## CaPPt (P2₁3, cubic), Nᵢ⁰, 24-atom host supercell, chemical potentials taken from the elemental phases
BLYP results
remark: doubtful: it includes the strain energy of another functional's geometry
defect formation enthalpy ΔHf: 0.6 eV

## NbS₆Se₂W₃ (P6̄m2, hexagonal), Se_W⁰ (site 2 of 2), 36-atom host supercell, chemical potentials taken from the elemental phases
rev-vdW-DF2 results
remark: doubtful: it includes the strain energy of another functional's geometry
defect formation enthalpy ΔHf: 5.7 eV

## Au2CuSn4 (C2/m), neutral Sn vacancy (5-fold site), 28-atom cell, from the pure elements
hybrid DFT (HSE06) results
remark: doubtful: it includes the strain energy of another functional's geometry
defect formation enthalpy ΔHf: 1.2 eV

## Al₆CaPt₄ (P6̄m2, hexagonal), Pt_Ca⁰, 66-atom host supercell, chemical potentials taken from the elemental phases
r2SCAN+SOC results
remark: doubtful: it includes the strain energy of another functional's geometry
defect formation enthalpy ΔHf: 3.6 eV

## Ba2Pd4SnSb3 (P-4m2), neutral Sb vacancy (4-fold site), 30-atom cell, from the pure elements
N12 results
remark: doubtful: it includes the strain energy of another functional's geometry
defect formation enthalpy ΔHf: 2.2 eV

## Pd₆Si₄Sr (P6̄m2, hexagonal), V_Pd⁰ (11-fold site), 33-atom host supercell, chemical potentials taken from the elemental phases
MACE-MPA-0 (machine-learned potential) results
defect formation enthalpy ΔHf: 2.1 eV

## AlCaCuZn (R3m, rhombohedral), V_Zn⁰, 32-atom host supercell, chemical potentials taken from the elemental phases
DFT (LDA) results
remark: doubtful: it includes the strain energy of another functional's geometry
defect formation enthalpy ΔHf: 1.1 eV

## NaScIn2Cl6 (R3), neutral Sc-on-In antisite (site 1 of 2), 30-atom cell, from the pure elements
hybrid DFT (HSE06) results
remark: doubtful: it includes the strain energy of another functional's geometry
defect formation enthalpy ΔHf: -0.4 eV

## Ga₃Ge₂RuY₃ (P31m, trigonal), Ga_Ge⁰, 27-atom host supercell, chemical potentials taken from the elemental phases
PET-OMAD-S (machine-learned potential) results
defect formation enthalpy ΔHf: 0.4 eV

## HfO₈V₃ (Cm, monoclinic), Vac_V⁰ (site 1 of 3), 36-atom host supercell, chemical potentials taken from the elemental phases
r2SCAN+D3(BJ) results
remark: doubtful: it includes the strain energy of another functional's geometry
defect formation enthalpy ΔHf: 4.7 eV

## In₄NP₃ (Pmm2, orthorhombic), V_N⁰, 32-atom host supercell, chemical potentials taken from the elemental phases
hybrid DFT (HSE06) results
remark: doubtful: it includes the strain energy of another functional's geometry
defect formation enthalpy ΔHf: 0.7 eV

## Bi₃O₇Si (P6₃, hexagonal), V_O⁰ (3-fold site), 44-atom host supercell, chemical potentials taken from the elemental phases
DFT (LDA) results
remark: doubtful: it includes the strain energy of another functional's geometry
defect formation enthalpy ΔHf: 0.5 eV

## BiS₂Sc₄ (P2₁/m, monoclinic), V_Sc⁰ (4-fold site), 28-atom host supercell, chemical potentials taken from the elemental phases
PET-OMat-S (machine-learned potential) results
defect formation enthalpy ΔHf: 1.4 eV

## BaH₄Ti (R3̄m, rhombohedral), V_H⁰ (9-fold site), 42-atom host supercell, chemical potentials taken from the elemental phases
r2SCAN+SOC results
remark: doubtful: the cells may differ in a second way, such as a distortion that only some of them made, so their differences needn't come from the stated change
defect formation enthalpy ΔHf: -0.7 eV

## AlAs₄GaIn₂ (R3m, rhombohedral), V_As⁰ (next to 3 Al and 1 Ga), 32-atom host supercell, chemical potentials taken from the elemental phases
PBEsol+D3 results
remark: doubtful: it includes the strain energy of another functional's geometry
defect formation enthalpy ΔHf: 3.7 eV

## AlNZr₂ (R3̄m, rhombohedral), Al_Zr⁰, 52-atom host supercell, chemical potentials taken from the elemental phases
DFT (r2SCAN) results
defect formation enthalpy ΔHf: 2.0 eV

## Al₂GaP₂Sb (Imm2, orthorhombic), V_Al⁰ (next to 4 P), 30-atom host supercell, chemical potentials taken from the elemental phases
DFT (LDA) results
remark: doubtful: it includes the strain energy of another functional's geometry
defect formation enthalpy ΔHf: 4.4 eV

## AlHf₂Pt₂Sb (Fdd2, orthorhombic), Sb_Al⁰, 24-atom host supercell, chemical potentials taken from the elemental phases
DFT-PBEsol results
defect formation enthalpy ΔHf: 1.8 eV

## MgSeTe₃Zn₃ (Cm, monoclinic), Mg_Zn⁰ (next to 1 Se and 3 Te), 32-atom host supercell, chemical potentials taken from the elemental phases
hybrid DFT (HSE06) results
remark: doubtful: it includes the strain energy of another functional's geometry
defect formation enthalpy ΔHf: -0.8 eV

## Ir₉Sc₂Zr (P4/mmm, tetragonal), Ir_Sc⁰, 24-atom host supercell, chemical potentials taken from the elemental phases
r2SCAN+D3(BJ)+SOC results
remark: doubtful: it includes the strain energy of another functional's geometry
defect formation enthalpy ΔHf: 2.4 eV

## Rh₄Sb₃Sr₂Y (P4̄m2, tetragonal), Sr_Rh⁰ (site 3 of 3), 30-atom host supercell, chemical potentials taken from the elemental phases
r2SCAN+SOC results
remark: doubtful: it includes the strain energy of another functional's geometry
defect formation enthalpy ΔHf: 2.9 eV

## GaSb (R3̄m, rhombohedral), V_Ga⁰, 28-atom supercell, Ga-rich conditions
DFT (LDA) results
remark: doubtful: it includes the strain energy of another functional's geometry
defect formation enthalpy ΔHf: 1.9 eV

## CaPt₂SiZn (P4/nmm, tetragonal), V_Pt⁰ (5-fold site), 30-atom host supercell, chemical potentials taken from the elemental phases
PET-OMAD-S (machine-learned potential) results
defect formation enthalpy ΔHf: 2.2 eV

## B₂CrO₆Zn (R3̄, rhombohedral), Zn_Cr⁰, 40-atom host supercell, chemical potentials taken from the elemental phases
DFT-PBEsol results
defect formation enthalpy ΔHf: 3.2 eV